Computed values

[r2SCAN] PaLi2Se3 (Immm): closest Li–Se contact distance = 2.81 Å, closest Pa–Se contact distance = 2.85 Å
[r²SCAN+U+rVV10] CrK3Br6 (P21/c): CBM effective mass = 6.80 mₑ
[r2SCAN] Ni2Ca3Ge7 (Cmmm): bare plasma frequency ω_pl = 4.59 eV, RMS Fermi velocity = 5.84 ×10⁵ m/s, product of resistivity and mean free path = 14.4 ×10⁻¹⁶ Ω m², smallest principal plasma frequency = 3.08 eV, largest intraband plasma frequency = 5.23 eV, resistivity–mean free path product along the best axis = 11.5 ×10⁻¹⁶ Ω m²
[r²SCAN+U+rVV10] TlGeVBr6 (P312): electron DOS effective mass = 3.2 mₑ, N_c at 300 K = 1.5e+20 cm^-3, energy separation to the next conduction band of the same spin = 1.36 eV, energy offset to the CBM of the other spin channel = 1.60 eV, m_h* = 2.4 mₑ, hole density-of-states effective mass = 2.5 mₑ
[r2SCAN] Zn2Rh3Sc (P-3m1): closest Rh–Zn contact distance = 2.57 Å, closest Sc–Rh contact distance = 2.62 Å
[r2SCAN] CrZrMg (P4/nmm): Bader volume averaged over Mg sites = 18.7 Å3, Bader volume averaged over Zr sites = 24.1 Å3, Bader volume averaged over Cr sites = 16.3 Å3
[r²SCAN with spin–orbit coupling] Cs2Ni2PtSe4 (Fmmm): VB spin splitting = 0.00 meV, spin-splitting coefficient α_VB = 0.00 eV Å, spin splitting of the conduction band = 0.00 meV, conduction-band spin-splitting constant α = 0.00 eV Å
[r2SCAN] Al2InIr3 (P4/mmm): V/N = 14.6 Å³ per atom
[r2SCAN] ZnSrGe (P63/mmc): elastic constant C11 = 131 GPa, elastic constant C12 = 21.6 GPa, elastic constant C13 = 25.4 GPa, elastic constant C33 = 71.9 GPa, elastic constant C44 = 35.8 GPa
[r2SCAN] AgY2C (R-3m): calculated band gap E_g = 0.00 eV
[r2SCAN] Gd4Ba3O9 (R32): Bader volume averaged over Ba sites = 26.0 Å3, Bader volume averaged over Gd sites = 15.1 Å3, Bader volume averaged over O sites = 16.1 Å3
[r²SCAN+rVV10] Ga2TeSe2 (Cc): elastic constant C46 = -0.2 GPa
[r²SCAN+U] IrMnNi2O8 (Cmmm): bare plasma frequency ω_pl = 2.15 eV, RMS Fermi velocity = 2.37 ×10⁵ m/s, product of resistivity and mean free path = 28.7 ×10⁻¹⁶ Ω m², smallest principal plasma frequency = 1.80 eV, largest intraband plasma frequency = 2.56 eV, resistivity–mean free path product along the best axis = 22.7 ×10⁻¹⁶ Ω m²
[r2SCAN] ZnSr2Ge (P21/m): mean Bader charge on strontium atoms = 1.31 e, mean Bader charge on zinc atoms = -0.84 e, mean Bader charge on germanium atoms = -1.78 e
[r2SCAN] MgSbAsO6 (P-31c), 121Sb Mössbauer spectrum: δ_IS (Sb, rel. to InSb) = 8.06 mm/s, Sb Mössbauer quadrupole coupling constant e²qQ = -2.98 mm/s, electric field gradient V_zz at Sb = 6.80 ×10²¹ V/m², asymmetry parameter η of the Sb EFG tensor = 0.00
[r2SCAN] Zn6AuAg2 (C2/c): V/N = 15.2 Å³ per atom